At the RPBE level, a (11-20) slab of potassium bismuth sulfide in R-3m (8.2 Å thick layer) shows an ionisation energy of 4.26 eV.
At the r2SCAN+rVV10 level, a free-standing 2D crystal of Bi4Sb2Te9 shows an ionisation energy of 5.37 eV.
According to r2SCAN meta-GGA, a (100) slab of ordered CdSe0.5S0.5 in Pmn21 (6.4 Å thick layer) has an EA of 3.98 eV.
At the r2SCAN+rVV10 level, a free-standing 2D crystal of Al2Cl4CrMnO4 in Fmm2 (1L nanosheet) shows a magnetic moment of 0.58 μB per atom.